We ran r²SCAN on Sr₃PdZn [P2₁/m] and found that its spectral width of the hyperbolic regime is 0.00 eV and its mean imaginary dielectric constant ε₂ due to interband transitions at wavelengths of 800 to 2500 nm is 23.
When Sr2Pd3AgGa4 [P-4m2] is calculated with r²SCAN, the spectral width of the hyperbolic regime is 0.00 eV and the mean imaginary dielectric constant ε₂ due to interband transitions at wavelengths of 800 to 2500 nm is 43.